First-principles data

Task: estimate the r²SCAN result for the (111) surface of LuGa3 (Pm-3m).
Answer: work function 4.2 eV

Task: estimate the r²SCAN result for the (10-14) facet of CaGdPd2As2 (P6_3/mmc).
Answer: work function 4.1 eV

Task: estimate the r²SCAN result for the (110) facet of Ni7Al (Fm-3m).
Answer: work function 4.5 eV

Task: estimate the r²SCAN result for the (10-11) facet of Zr3Nb2Ge3 (P6_3/mcm).
Answer: work function 3.5 eV